DFT results

* orthorhombic B₂Ir [Pmmn, no. 59]: TM ΔEf -0.09 eV atom⁻¹
* hexagonal CMn₂Sb [P6₃/mmc, no. 194]: HSE06 hybrid DFT (remark: doubtful) volume per atom 15.9 Å³ per atom
* hexagonal CuSe₂Ta [P6₃mc, no. 186]: DFT (PBEsol) volume per atom 18.2 Å³ per atom
* L10 FeNi [P4/mmm, no. 123], +3.6% shear, axes [001] and [100]: DFT-LDA magnetization M 1.47 Bohr magnetons per atom [experiment: unstrained Fe0.5Ni0.5 (alloy, Fm-3m): saturation moment per atom = 1.56 μB (single crystal, 300 K, disordered, volume magnetization)]
* tetragonal Cd₂GaLiS₄ [I4̄2m, no. 121]: SevenNet-0 (machine-learned potential) ΔEf -0.83 eV atom⁻¹
* tetragonal CrTa₂Ti [P4/mmm, no. 123]: SevenNet-l3i5 (machine-learned potential) (remark: without LO-TO splitting) highest phonon wavenumber at q = 0 (without LO–TO splitting) 212 cm^-1
* monoclinic Al₂S₃ [C2/m, no. 12]: DFT (PBEsol) volume per atom 17.7 Å³ per atom
* Ra2LaFeO6 [Fm-3m]: r²SCAN+rVV10 (remark: not the ground state) volume per atom 15.1 Å³ per atom
* tetragonal PbTiO3 [P4mm], +1.5% shear strain between [110] and [001]: HSE06 hybrid DFT mean nearest-neighbor separation 1.962 Å, minimum distance from Ti to its nearest neighbors 1.716 Å, longest center-to-vertex distance in the Ti coordination polyhedron 1.982 Å
* trigonal Ca₃Se₂Te [P3̄m1, no. 164], at a pressure of 3 GPa: DFT-LDA volume per atom 24.9 Å³ per atom
* orthorhombic BeHg₂S₃ [Imm2, no. 44]: HSE06 hybrid DFT calculated band gap 1.49 eV
* rhombohedral Cu₄In₃LaO₈ [R3̄m, no. 166]: r2SCAN meta-GGA (remark: doubtful: the cell and its end members may not have kept one structure) mixing energy relative to LaCuO₂ and InCuO₂ in the R3̄m structure 51.56 meV per atom